Computed values

BaPd$_2$Ga [R$\bar{3}$m, #166], (11$\bar{2}$0) slab, 6.6 Å thick film; hybrid DFT (HSE06); work function 3.10 eV
Ga$_5$N$_2$P$_3$ [Imm2, #44], (100) slab, 5.4 Å thick film; r2SCAN+D3(BJ); ionization potential 5.38 eV
BaPbSrCaTe4 [P2/m]; DFT (PBEsol); volume 36.0 Å³/atom
lanthanum cobaltate [Pnma, #62]; DFT (r2SCAN); calculated band gap 0.56 eV [lab value: LaCoO3 (R-3c): band gap = 0.3 eV]
Fr$_2$Na$_3$Br$_5$ [C2/m, #12], (010) slab, 9.3 Å thick film; DFT (PBEsol); ionization potential 5.77 eV
AgAl3As2Te2 [P-4m2], Cd substituting for Ag, 1 in 4; r2SCAN+D4 (remark: doubtful: it includes the strain energy of another functional's geometry); substitution energy 0.72 eV
In$_4$GaPAs$_4$ [Cm, #8]; MACE-MPA-0 (machine-learned potential) (remark: without LO-TO splitting); highest zone-center phonon 313 cm-1
Ir$_5$Al [Cmmm, #65], point defect Pt$_{\mathrm{Ir}}$ (site 1 of 3), 1 in every 30 substituted; optB88-vdW (remark: doubtful: it includes the strain energy of another functional's geometry); substitution energy -0.19 eV
Cs$_2$TlCl$_5$ [I4mm, #107], (100) slab, 11.6 Å thick film; GW (G0W0@r2SCAN); calculated smallest direct gap 5.740 eV
YCoSb$_2$ [P4/nmm, #129]; optB88-vdW; density of states within about 0.2 eV of the Fermi level 0.567 states/eV per atom; spin polarisation near the Fermi level 11.35 %; largest spin moment on one atom 0.819 μB
BaMgSi [Pnma, #62]; DFT (PBEsol); bulk modulus 38 GPa
Ca$_2$NiTe$_4$O$_{10}$Cl$_2$ [P$\bar{1}$, #2], point defect Sb$_{\mathrm{Te}}$ (4-fold site), 1 in every 8 substituted; DFT (PBEsol) (remark: doubtful: the cell isn't fully relaxed); calculated widest gap near the Fermi level 0.426 eV; calculated gap between filled and empty levels 0.271 eV
Cs$_3$LaI$_6$ [P4$_2$/m, #84], point defect Br$_{\mathrm{I}}$ (5-fold site), 1 in every 24 substituted; DFT-LDA (remark: doubtful: it includes the strain energy of another functional's geometry); substitution energy -0.46 eV
Cu$_2$HgGeTeS$_3$ [Cm, #8]; HSE12; calculated band gap 1.19 eV
BaGa$_2$Ge$_2$ [P$\bar{3}$m1, #164]; BLYP; density of states within about 0.4 eV of the Fermi level 0.367 states/eV per atom
BaZn2AlGe [I4mm], (100) surface, 11.1 Å film; DFT (r2SCAN); work function 3.33 eV